According to vdW-DF, BaNbO6SrTi (space group Pmmm) (remark: doubtful: it includes the strain energy of another functional's geometry) has a ΔE_mix vs. P4/mmm Sr2TiNbO6 and P4/mmm Ba2TiNbO6 of 3.323 meV per atom.